Calculated properties

LDA run on SrHN(100) surface (space group Cmcm, #63), d_slab = 12.9 Å finished: EA = 1.76 eV
r²SCAN+rVV10 run on CaTlBr3 (space group P21/m, #11), ultrathin sheet, 1 ML finished: EA = 2.45 eV
PBEsol run on MgCd2S3, (10-10) surface slab, approximately 10 Å thick, {211} in cubic notation, with zinc replacing the outermost cadmium finished: EA = 4.66 eV
revTPSS run on ReSTe (space group P-1, #2), ultrathin sheet, N = 2 layers finished: EA = 4.04 eV
HSE06 run on Ga3AlAs3Sb (space group R3m), (11-20) surface, 10.2 Å film finished: EA = 4.07 eV
PBEsol run on SbGaSe2Te, sheet (remark: doubtful) finished: EA = 4.84 eV
PBEsol run on LiTlHgTe2(001) surface (space group C2/m, #12), d_slab = 9.1 Å finished: EA = 3.61 eV
HISS run on Ga2AlNP2(100) surface (space group I-4m2, #119), d_slab = 3.6 Å finished: EA = 3.52 eV
LDA run on BaMgSi(010) surface (space group Pnma, #62), d_slab = 11.9 Å finished: EA = 3.11 eV
HSE12 run on La4N2O3 (space group C2/m), (010) surface, 7.3 Å film finished: EA = 1.24 eV
HSE06+D3 run on aluminum thiophosphate (space group C2/m, #12), ultrathin sheet, 1 ML finished: EA = 3.51 eV
LDA run on Sb6S4Te5 (space group Cm, #8), ultrathin sheet, N = 2 layers (remark: doubtful) finished: EA = 4.65 eV
HSE06 run on SrAu2SiSe4(010) surface (space group I222, #23), d_slab = 19.3 Å finished: EA = 3.77 eV
TASK run on Hf2SnSe6 (space group P-31m, #162), ultrathin sheet, N = 4 layers finished: EA = 5.39 eV
r2SCAN run on KAuC2 (space group P4/mmm), (110) surface, 12.0 Å film finished: EA = 2.88 eV
HSE06 run on SrHgO2, (11-20) surface slab, thickness: approx. 12 Å finished: EA = 1.73 eV
r2SCAN run on MgHg3S3Se(11-20) surface (space group R3m, #160), d_slab = 8.3 Å finished: EA = 4.52 eV
r2SCAN run on Bi2Si2O7(110) surface (space group C2/m, #12), d_slab = 5.6 Å finished: EA = 3.46 eV
vdW-DF-C09 run on Bi2PoSe2 (space group R3m, #160), ultrathin sheet, 1 ML (remark: doubtful) finished: EA = 5.16 eV
r2SCAN run on NaLaTiO4 (space group P4/nmm), (100) surface, 3.7 Å film finished: EA = 1.87 eV
HSE12s run on Sr2ZnO3 (space group C2/c), (001) surface, 17.7 Å film finished: EA = 1.81 eV
HSE12s run on MgCd4S3Te2(100) surface (space group I-4m2, #119), d_slab = 6.5 Å finished: EA = 3.71 eV
PBEsol run on InAl3As3Sb(010) surface (space group Cm, #8), d_slab = 6.3 Å finished: EA = 4.96 eV
LDA run on In2Ga4Te3S3, ultrathin sheet (remark: doubtful) finished: EA = 4.53 eV
HSE06 run on AlOCl, sheet finished: EA = 3.29 eV
r²SCAN+rVV10 run on lead diselenide(100) surface (space group I4/mcm, #140), d_slab = 6.4 Å finished: EA = 4.93 eV
HSE06 run on Pb2STe(11-20) surface (space group R3m, #160), d_slab = 8.5 Å finished: EA = 3.19 eV
HSE12s run on PbMn2Cl6(10-11) surface (space group P-31m, #162), d_slab = 12.4 Å finished: EA = 3.35 eV
PBEsol run on FrLuSe2(11-20) surface (space group R-3m, #166), d_slab = 8.2 Å finished: EA = 2.28 eV
MS-B86bl run on SnGeS3 (space group P21/c, #14), ultrathin sheet, 1 ML finished: EA = 3.41 eV
LAK run on BeSiSb2 (space group I-42d), (110) surface, 10.2 Å film finished: EA = 4.54 eV
r2SCAN run on FrSnAs (space group P63mc), (10-10) surface, 3.7 Å film finished: EA = 3.01 eV